Computed values

- CuAlCr4S8 (F-43m): DFT (r2SCAN) distance between the nearest aluminum and sulfur atoms 2.27 angstrom, distance between the nearest copper and sulfur atoms 2.29 angstrom, distance between the nearest chromium and sulfur atoms 2.37 angstrom
- Ba2NdNbO6 (Fm-3m), p-type conduction: r2SCAN+SOC largest ratio of power factor to scattering time at 300 K 36 ×10¹⁰ W/(m K² s), largest ratio of power factor to scattering time at 600 K 72 ×10¹⁰ W/(m K² s), largest ratio of power factor to scattering time at 900 K 94 ×10¹⁰ W/(m K² s)
- La3AsS6 (Cmc21), p-type conduction: HSE06+SOC Seebeck coefficient S at T = 600 K and doping concentration 1e+18 cm⁻³ 685 uV/K, Seebeck coefficient S at T = 600 K and doping concentration 1e+19 cm⁻³ 486 uV/K, Seebeck coefficient S at T = 600 K and doping concentration 1e+20 cm⁻³ 289 uV/K, Seebeck coefficient S at T = 600 K and doping concentration 1e+21 cm⁻³ 99 uV/K
- Ag2BiScSe4 (P2/m), p-type conduction: HSE06+SOC (S²σ/τ)_max at T = 300 K subject to abs(S) ≥ 100 μV/K 3.6 ×10¹⁰ W/(m K² s)
- Cu2GeO3 (Cc): DFT (r2SCAN) volume 12.4 Å³ per atom
- LaAuOSe (Cmme): DFT (r2SCAN) volume 20.8 Å³ per atom
- Mg2(SeO3)F2 (Pnma): DFT (r2SCAN) frequency of the strongest IR mode 750 1/cm, band strength A of the most intense IR absorption 563 km/mol, sum of infrared (IR) band intensities 3411 km/mol, highest LO frequency of the IR-active modes 866 1/cm
- Ag2InAlTe4 (I-4), evaluated at temperature T = 300 K: r2SCAN+rVV10 intragranular κ_lat along the a axis (grain size 100 nm) 0.86 W/mK, lattice thermal conductivity along the b axis within a single 100 nm grain 0.86 W/mK, phonon thermal conductivity in the c direction inside one 100 nm grain 0.74 W/mK